{"compound": "TiN(111), with a full layer of O in the places of the next N, and H on one O in three, carrying the product of O-H* + CoCp2 → O-Co(C5H5)* + CpH", "system": "H2 adsorbed, 0.93 nm² cell", "method": "rev-vdW-DF2//r²SCAN+rVV10", "remark": "not checked against measurements; the precursor's own reaction is doubtful", "adsorption energy of the intact molecule, negative when bound [eV]": -0.12}